crystal	symmetry	system	functional	remark	result
β-Si3N4(10-10) with 4.5 NH2 and 4.5 NH per nm²	-	band of the symmetric C-H stretch of CH3 bonded to Si (3 modes per cell) at the reacting site after the step N-H* + SiMe3(NMe2) → N-SiMe3* + HNMe2, 1.3 nm² cell	r2SCAN+rVV10	such values missed their lab check in r2SCAN+rVV10; the product may have lower forms	harmonic freq. (intensity-weighted avg.) 3007 cm⁻¹; ν_anh (Morse estimate) 2879 cm⁻¹; harmonic frequency with H replaced by D 2161 cm⁻¹
hydroxylated α-cristobalite SiO2(101) (single silanols, 4.9 OH/nm²)	-	band of the Si-O stretch of OH bonded to Si (mixed with the bend of OH bonded to Si; motion of the slab's own bonds; the higher in wavenumber of 2 such; 2 modes per cell) at the reacting site after the step Hf-O-H* + SiMe3(NMe2) → Hf-O-SiMe3* + HNMe2 (earlier: HfCl4 binds at O-H and loses Cl as HCl, then H2O replaces the grafted group's Cl with OH, releasing HCl (three times)), 1.6 nm² cell	DFT (PBEsol)	such values missed their lab check in r2SCAN+rVV10; another conformer than in r2SCAN+rVV10; the product may have lower forms	harmonic freq. (intensity-weighted avg.) 963 cm⁻¹
wurtzite BeO	P63mc	substitutional boron impurity at the beryllium site complexed with a substitutional boron impurity at the beryllium site (BBe–BBe), charge -2, C1 symmetry, local vibrational mode: the highest of 2, shared by the defect's B and B	DFT (r2SCAN)	its lab check passed, but had no case like this	harmonic vibrational wavenumber 1429 cm⁻¹; harmonic vibrational wavenumber after ¹¹B → ¹⁰B substitution at both B sites of the defect 1491 cm⁻¹; harmonic vibrational frequency with ¹⁸O substituted for ¹⁶O at an O site 1.39 Å from the defect B atom 1424 cm⁻¹
pristine Mo(110)	-	band of the antisymmetric C-H stretch of CH3 bonded to C (mixed with the antisymmetric C-H stretch of CH2 bonded to C and Zn; the 2nd highest in wavenumber of 3 such; one mode per cell) at the reacting site after the step ZnEt2 → ZnEt* + Et*, 1.1 nm² cell	rev-vdW-DF2	such values missed their lab check in r2SCAN+rVV10; the product may have lower forms	ω_harm 2983 cm⁻¹
AlN(10-10) surface with each top-layer Al capped by one NH2 and each top-layer N by one H	-	gain peak (mostly the N-H stretch of NH bonded to three Al) in the infrared difference spectrum (after less before, reacting groups only, field normal to the surface, 20 cm-1 line width) of the step N-H* + N-Hf(NH2)3* → (N)2Hf(NH2)2* + NH3 (earlier: HfCl4 binds at N-H and loses Cl as HCl, then NH3 replaces the grafted group's Cl with NH2, releasing HCl (three times)), 0.9 nm² cell	r2SCAN+rVV10	the product may have lower forms	ω_harm 3356 cm⁻¹
otherwise H-covered Si(110)	-	band of the Si-H stretch of SiH bonded to three Si (one mode per cell) beside the reacting site before the step Si2H6(g) → SiH3* + SiH3* (at two bonded surface atoms (bare Si and bare Ge)), 1.3 nm² cell	rev-vdW-DF2	-	ω_harm 2063 cm⁻¹
diamond-cubic Ge	Fd-3m	C on Ge's site next to interstitial F, at the measured lattice, charge +1, Cs symmetry, local vibrational mode: the highest of 4	DFT (PBEsol)	-	harmonic vibrational frequency (64-site supercell, single k-point) 562 cm⁻¹
monoclinic HfO2	-	substitutional silicon impurity at the hafnium site complexed with a substitutional tantalum impurity at the hafnium site (SiHf–TaHf), charge 0, C1 symmetry, local vibrational mode: the highest of 2, mainly a stretch of O-Si	RPBE at r2SCAN's lattice	its lab check passed, but had no case like this	harmonic vibrational wavenumber 834 cm⁻¹
hydroxylated α-Al2O3(0001), with 15.3 bridging OH per nm²	-	band of the bend of OH bonded to two Al (the highest in wavenumber of 4 such; one mode per cell) at the reacting site after the step O-SiMe3* + AlMe3 → O-AlMe2* + SiMe4 (earlier: SiMe3(NMe2) binds at O-H and loses NMe2 as HNMe2), 1.4 nm² cell	rev-vdW-DF2	such values missed their lab check in r2SCAN+rVV10; the product may have lower forms	ω_harm 1007 cm⁻¹
amorphous InGaZnO4 surface model (OH coverage = 6.9 nm⁻²)	-	band of the symmetric Si-H stretch of SiH2 bonded to two O (one mode per cell) at the reacting site after the step O-SiH2(NEt2)* + H2O → O-SiH2(OH)* + HNEt2 (earlier: SiH2(NEt2)2 binds at O-H and loses NEt2 as HNEt2), 1.2 nm² cell	rev-vdW-DF2	such values missed their lab check in r2SCAN+rVV10; one small patch, and a learned potential made the glass; the product may have lower forms	ω_harm 2091 cm⁻¹
Ru(0001), with a quarter layer of O in hcp hollows (2×2)	-	band of the wag of CH2 bonded to C and Ru (mixed with the bend of CH bonded to two C and Pt; one mode per cell) at the reacting site after the step Pt(MeCp)Me3 → C9H15Pt* + H* (Pt(MeCp)Me3 dissociates at a C-H bond of the ring's methyl), 1.0 nm² cell	r2SCAN+rVV10	such values missed their lab check in r2SCAN+rVV10; the product may have lower forms	ω_harm 1082 cm⁻¹
zinc-blende GaP	F-43m	N on P's site next to interstitial H, charge 0, C3v symmetry, local vibrational mode: the 2nd highest of 4, a bend or wag of H across its bond to N, 2-fold degenerate	HSE06 at r2SCAN's lattice	-	harmonic vibrational frequency (64-site supercell, single k-point) 979 cm⁻¹